Computed values

S at the Σ3 [1-10] symmetric tilt grain boundary with (111) boundary plane in bcc W, interstitially segregated, 5.75 solute atoms per square nanometre by LAK + Landauer transport (remark: the same calculation in r2SCAN missed its lab check on pure metals' clean boundaries; the solute changed the boundary's structure; the functionals differ widely on the added resistance; may not be converged) -> added area-specific resistance vs. the undoped boundary 0.34 fΩ m², AR 2.02 fΩ m², mean reflection coefficient for electrons 59.8 %, area-normalised Landauer conductance, G/A 0.2964 ×10¹⁵ S/m²